formula; method; remark; result
detachment of CH3C(CH)C(CH2)CH3 from the Ru adatom of Ru(CH3C(CH)C(CH2)CH3)* on Ru(10-11), with CH3C(CH)C(CH2)CH3 remaining on the surface; harmonic transition-state theory on optB88-vdW//rev-vdW-DF2; the same calculation in rev-vdW-DF2 missed its lab check on barriers; "log10 of the forward rate constant in s⁻¹ at 200 °C 8.4; log10 of the forward rate constant in s⁻¹ at 300 °C 9.1; log10 of the forward rate constant in s⁻¹ at 400 °C 9.6; log10 of the backward rate constant in site⁻¹ s⁻¹ at 300 °C and unit coverages 7.1"
breakdown of SiF3CH3 already adsorbed on molybdenum (110) into CH3* and SiF3*; harmonic transition-state theory on r2SCAN+rVV10//rev-vdW-DF2; "the same calculation in rev-vdW-DF2 missed its lab check on barriers; the saddle is mainly another motion than the bond's breaking"; "log10 of the forward rate constant in s⁻¹ at 200 °C 7.7; log10 of the forward rate constant in s⁻¹ at 300 °C 8.2; log10 of the forward rate constant in s⁻¹ at 400 °C 8.6; log10 of the backward rate constant in site⁻¹ s⁻¹ at 300 °C and unit coverages -1.3; base-10 logarithm of the reactive sticking coefficient at 300 °C -3.5"